Q: What does HSE06 give for an interstitial Ag atom in ordered Hf0.5Zr0.5O2 (P2_1) (ordered alloy) (remark: the guest may have taken a host atom's site; this charge state isn't settled)?
A: The distance from the Ag atom to its nearest neighbour, O (charge -3) is 2.33 Å.

Task: estimate the HSE06-D3(BJ)//r2SCAN+rVV10 result for the reaction O-Cu(acac)* + H2 → O-CuH* + Hacac (co-reactant's ligand exchange; following O-H* + Cu(acac)2 → O-Cu(acac)* + Hacac; the grafted Cu is bonded to one O of the surface) on silanol-terminated SiO2(101) in the α-cristobalite structure, α_OH = 4.9 OH/nm² (single silanols only) (1.63 nm² simulation cell) (remark: not checked against measurements).
Answer: adsorption energy before reaction (negative if bound) -0.05 eV, reaction energy (from the separated reactants to the separated products) 1.48 eV, reaction energy (from the separated reactants to the adsorbed products, before desorption) 0.38 eV and desorption energy of the gaseous product 1.10 eV

Q: What does r²SCAN give for Ru (elemental ruthenium) (Fm-3m) (under uniaxial strain perpendicular to (110), in-plane lattice parameters fixed)?
A: The longitudinal modulus (at small strain) is 630 GPa.

Task: estimate the PBEsol result for diffusion of the pair of substitutional Al and a vacancy on Ti sites in bulk C54 TiSi2 (remark: not checked against measurements).
Answer: migration barrier 4.23 eV